DFT results

crystal, symmetry, method, result
orthorhombic PbHfO₄, "Cmmm, orthorhombic", r²SCAN, formation energy -2.35 eV/atom
orthorhombic Cs₂SrTaO₄F, "Cmcm, orthorhombic", r²SCAN, formation energy -2.96 eV/atom
trigonal Sb₄B₃N₃, "P321, trigonal", r²SCAN, density 4.14 g/cm³; cohesive energy 5.08 eV/atom
Ta2Ir2GaAs, I-42d, DD-r2SCANH with spin-orbit coupling, calculated band gap 1.25 eV